Calculated properties

formula  space group  system  method  RI at 589 nm (incl. excitons)
Ge2H12B2N2  P21/c  at a pressure of 3 GPa  G0W0+BSE  1.982
NiAs-type magnesium telluride  P63/mmc  -0.5% uniaxial strain parallel to [1-100]  HSE06+BSE  3.390
LaSnSbO6  P-31c  -  HSE06+BSE  1.907
SrHfO3  Cmcm  +2% uniaxial strain along [100]  HSE06+BSE  1.799